Compound, System, Functional, Remark, Result
HfF4(-111) slab, "ligand transfer F* + HCl → Cl* + HF, which hands Cl to a top Hf atom (originally bonded to 6 F), A = 1.78 nm² per surface cell", RPBE//r2SCAN+rVV10, not checked against measurements, ΔE of the deepest bound state found vs. the separated reactants 0.16 eV; ΔE from the most strongly bound state found to the isolated products 0.14 eV
ScF3(100) (6-fold coordinated site), "ligand transfer F* + AlCl(CH3)2 → CH3* + AlFCl(CH3), which hands CH3 to a top Sc atom (originally bonded to 6 F), A = 1.62 nm² per surface cell", ωB97M-V//r2SCAN+rVV10, not checked against measurements, ΔE of the deepest bound state found vs. the separated reactants -2.73 eV; ΔE from the most strongly bound state found to the isolated products 3.38 eV
"fluorinated wz-ZnO(10-10), 11.9 F nm⁻²", "ligand transfer F* + MoO2Cl2 → Cl* + MoO2FCl, which hands Cl to a top Zn atom (originally bonded to 4 F and 1 O), A = 1.34 nm² per surface cell", rev-vdW-DF2//r2SCAN+rVV10, "not checked against measurements; the surface is metastable, as it has a lower form", ΔE of the deepest bound state found vs. the separated reactants -1.19 eV